With DFT-LDA, we obtain for oxygen-site chlorine (Cl_{O}) in Rh₂CuO₄ (I4₁/amd, no. 141) (substituted fraction x = 1/16) a density of states within about 0.4 eV of the Fermi level of 0.812 states/eV per atom, a net spin moment of the cell of 0.001 μB and a largest spin moment on one atom of 0.001 μB.